Simulation summary

1. Ga2 In1 N2 Sb1 (Cm): hybrid DFT (HSE06) formation enthalpy 0.01 eV/atom
2. Ga1 In3 P2 Sb2 (C2/m): r²SCAN-L V/N 23.6 Å3/atom
3. Cu1 Hf1 Pd2 (I4/mmm): DFT (PBEsol) (remark: without LO-TO splitting) maximum zone-center phonon frequency (no LO-TO splitting) 201 cm-1
4. LiCdAlTe3 (Cm): HISS (remark: doubtful) hole effective mass (harmonic mean over directions) 0.440 m₀
5. CsRbZnS (F-43m): PET-OMat-S (machine-learned potential) compression modulus 14 GPa
6. Pt1 Ru2 (P-6m2): DFT (r2SCAN) V/N 14.1 Å3/atom
7. IrPtAl4 (C2/m): hybrid DFT (HSE06) V/N 14.2 Å3/atom
8. Ge2 S1 Se2 Te1 (P3m1): r²SCAN+rVV10 V/N 23.4 Å3/atom
9. Ni5 Pt1 (P-6m2), +1.5% biaxial strain in the (0001) plane: PBEsol+SOC magnetization M 0.61 Bohr magnetons per atom
10. Fr1 Lu1 S2 (P63/mmc), on the lattice of FrLuSe2: DFT (r2SCAN) ⟨d_NN⟩ 3.025 Å, average nearest-neighbor distance at the 3-coordinate S site 2.795 Å
11. O5 Se1 W2 (I4/mmm): hybrid DFT (HSE06) S-wave velocity of the polycrystalline material 3.851 km s⁻¹, Debye temperature (elastic) 513.2 K
12. Al2 As3 In2 Sb1 (R3m): rev-vdW-DF2 softest optical mode frequency at q = 0 (negative if unstable) 29.33 cm-1
13. alpha-MoO3 (Pnma), on the lattice of TeO3: hybrid DFT (HSE06) computed band-gap energy 1.66 eV; vs measured: unstrained MoO3 (Pnma): band gap 2.9 eV
14. Cd1 Pb1 Se1 Te1 (R3m): DFT (PBEsol) V/N 27.6 Å3/atom
15. Nb1 Sc2 Si2 (P4/mbm): hybrid DFT (HSE06) computed band-gap energy 0.00 eV
16. ZrTaV4 (F-43m): DFT (PBEsol) (remark: doubtful) ρ(300 K) 104.0 uOhm cm